Simulation summary

crystal  case  theory  remark  result
reaction of aqueous [Cd(H2O)7]2+ with Br- to form [CdBr(H2O)5]+ and 2 H2O  -  ωB97M-V/C-PCM//B3LYP-D4 with no outer waters  the same calculation in ωB97M-V/SMD missed its lab check  log10 of the binding constant at 25 °C 9.5
equilibrium [Mo(H2O)6]³⁺ + C2H4O7P2⁴⁻ ⇌ [Mo(C2H5O7P2)(OH)(H2O)3]⁻ + 2 H2O in aqueous solution  ligand, in any protonation state: 1-hydroxyethane-1,1-diphosphonate  ωB97M-V/C-PCM//B3LYP-D4 with no outer waters  the same calculation in ωB97M-V/SMD missed its lab check  log10 of the binding constant at 25 °C 77.0
[Ce(C3H3O4)(OH)(H2O)6]²⁺ + C3H2O4²⁻ = [Ce(C3H2O4)2(H2O)4] + 3 H2O (aqueous)  ligand, in any protonation state: malonate  ωB97M-V/C-PCM//B3LYP-D4 with no outer waters  the same calculation in ωB97M-V/SMD missed its lab check  log10 of the binding constant at 25 °C 28.6
the aqueous equilibrium [La(H2O)9]³⁺ + Br⁻ ⇌ [LaBr(H2O)7]²⁺ + 2 H2O  -  r2SCAN-D4/SMD//B3LYP-D4 with 12 explicit outer waters  the same calculation in ωB97M-V/SMD missed its lab check; the method's mean absolute error on like measurements is 2.9 log units; a species often fell apart among outer waters  log10 of the binding constant at 25 °C -4.0
the aqueous equilibrium [Mo(H2O)6]³⁺ + HPO4²⁻ ⇌ [Mo(HPO4)(H2O)5]⁺ + H2O  ligand, in any protonation state: phosphate  r2SCAN-D4/SMD//B3LYP-D4 with no outer waters  the same calculation in ωB97M-V/SMD missed its lab check; the method's mean absolute error on like measurements is 10.1 log units  log10 of the binding constant at 25 °C 25.7
the aqueous equilibrium [CeF4(H2O)3]⁻ + F⁻ ⇌ [CeF5]²⁻ + 3 H2O  -  PBE0-D3(BJ)/SMD//B3LYP-D4 with no outer waters  the same calculation in ωB97M-V/SMD missed its lab check; the method's mean absolute error on like measurements is 10.0 log units  log10 of the binding constant at 25 °C 12.4
[Sr(H2O)9]²⁺ + C3H2O4²⁻ = [Sr(C3H2O4)(H2O)7] + 2 H2O (aqueous)  ligand, in any protonation state: malonate  PBE0-D3(BJ)/SMD//B3LYP-D4 with 12 explicit outer waters  the same calculation in ωB97M-V/SMD missed its lab check; the method's mean absolute error on like measurements is 3.3 log units  log10 of the binding constant at 25 °C 5.4
the aqueous equilibrium [Rh(H2O)6]³⁺ + C3H2O4²⁻ ⇌ [Rh(C3H2O4)(H2O)4]⁺ + 2 H2O  ligand, in any protonation state: malonate  ωB97M-V/C-PCM//B3LYP-D4 with no outer waters  the same calculation in ωB97M-V/SMD missed its lab check  log10 of the binding constant at 25 °C 43.1
aqueous-phase ligand exchange [Co(C2O4)(H2O)4]⁺ + C2O4²⁻ → [Co(C2O4)2(H2O)2]⁻ + 2 H2O  ligand, in any protonation state: oxalate  ωB97M-V/SMD//B3LYP-D4 with 12 explicit outer waters  this method missed its lab check; the method's mean absolute error on like measurements is 2.5 log units  log10 of the binding constant at 25 °C 11.6; standard Gibbs energy of reaction at 25 °C -66.0 kJ/mol
aqueous ligand exchange [Ru(H2O)6]²⁺ + Br⁻ → [RuBr(H2O)5]⁺ + H2O  -  r2SCAN-D4/SMD//B3LYP-D4 with 12 explicit outer waters  the same calculation in ωB97M-V/SMD missed its lab check; the method's mean absolute error on like measurements is 2.9 log units; a structure keeps a stray imaginary mode  log10 of the binding constant at 25 °C 1.5
anation of [GeF(H2O)2]⁺ by F⁻ to yield [GeF2(H2O)] and H2O in aqueous medium  -  r2SCAN-D4/SMD//B3LYP-D4 with 12 explicit outer waters  the same calculation in ωB97M-V/SMD missed its lab check; the method's mean absolute error on like measurements is 2.9 log units  log10 of the binding constant at 25 °C 4.7
[Ba(H2O)9]²⁺ + C4H4O6²⁻ = [Ba(C4H4O6)(H2O)6] + 3 H2O (aqueous)  ligand, in any protonation state: L-tartrate  LC-ωPBE-D3(BJ)/SMD//B3LYP-D4 with no outer waters  the same calculation in ωB97M-V/SMD missed its lab check; the method's mean absolute error on like measurements is 10.4 log units  log10 of the binding constant at 25 °C 5.2